Simulation summary

Compound; Symmetry; Case; lab value; Theory; Calculated Eg (direct) [eV]
CdSnP2; R3m; (11-20) surface, 4.2 Å film; bulk CdSnP2 (chalcopyrite, I-42d): band gap 1.17 eV (298 K, direct); DFT-PBE; 1.435